DFT results

We ran r2SCAN meta-GGA on Y4C7 (P21/c, No. 14) (T = 600 K) and found that its frequency at 50% cumulative lattice thermal conductivity for 100 nm grains is 75 cm⁻¹ and its frequency at 90% cumulative lattice thermal conductivity for 100 nm grains is 171 cm⁻¹.